DFT results

## YCu₂Si (#194)
PBEsol results
computed band gap: 0.00 eV

## ScBiO₃ (#9), +3% (100) biaxial strain
HISS+SOC results
computed band gap: 4.15 eV

## MgAs2O6 (P-31m)
r2SCAN+D3(BJ)-ATM results
computed band gap: 4.10 eV

## half-Heusler TiCoSb (F-43m)
PBE0 results
computed band gap: 2.21 eV

## In2Al3AsP4 (R3m)
HSE06 results
computed band gap: 1.98 eV

## CaF2 (Fm-3m)
GLLB-SC results
computed band gap: 12.95 eV
measured: band gap 12.6 eV

## Ti₂NbIr (#40)
HSE06 results
computed band gap: 0.00 eV

## Cu2Au2Ag (C2/c), +1.5% biaxial strain in the (001) plane
HSE06 results
computed band gap: 0.00 eV

## GeGa2Te4 (R-3m)
LDA results
computed band gap: 0.00 eV

## V2MoO8 (Cmm2), +1% biaxial strain in the (001) plane
HSE12 results
computed band gap: 2.51 eV

## ordered InP₀.₇₅As₀.₂₅ (#156), +0.8% uniaxial strain parallel to [0001]
DD-RSH-CAM results
computed band gap: 1.00 eV

## HfCuZn₂ (#216)
HSE12 results
computed band gap: 0.00 eV

## SiSSe (#12), -4.5% (001) biaxial strain
HSE06+D3 results
computed band gap: 3.28 eV

## GaAs (#136)
HSE06 results
computed band gap: 1.37 eV
measured: GaAs (phase not stated): band gap 1.42 eV (298 K, direct, intrinsic)

## AlBNP (P3m1)
HSE06 results
computed band gap: 2.18 eV

## SnCdS₂ (#5)
HSE06 results
computed band gap: 1.04 eV

## ScNbAl₄ (#216)
LAK results
computed band gap: 0.00 eV

## ZrPtPd2 (P4/mmm)
HSEsol+SOC results
computed band gap: 0.00 eV

## Mg₂Cd₂Zn₂Se₃S₃ (#1)
HSE06 results
computed band gap: 2.71 eV

## SrCu₄P₂ (#166)
HISS results
computed band gap: 0.00 eV

## HgS (#5)
HSE06+D3(BJ) results
computed band gap: 2.12 eV
measured: HgS (phase not stated): band gap 2.0 eV (pigment vermilion)

## monoclinic AlNbO4 (C2/m), -1% biaxial strain in the (001) plane
SOGGA results
computed band gap: 3.57 eV

## CrGa₂O₄ (#164)
r2SCAN+rVV10 results
computed band gap: 0.00 eV

## Zn₂NiCu (#123)
r2SCAN+rVV10 results
computed band gap: 0.00 eV